tetragonal SrLa2Sn2 [P4/mbm], (100)-oriented surface, 13.5 Å film
functional: r²SCAN
surface energy σ: 1.06 J/m²

orthorhombic MgScAg2F7 [Imm2], O substitutional on F (site 1 of 6), 1 in 28
functional: GGA-PBEsol
calculated highest occupied to lowest unoccupied eigenvalue gap: 0.304 eV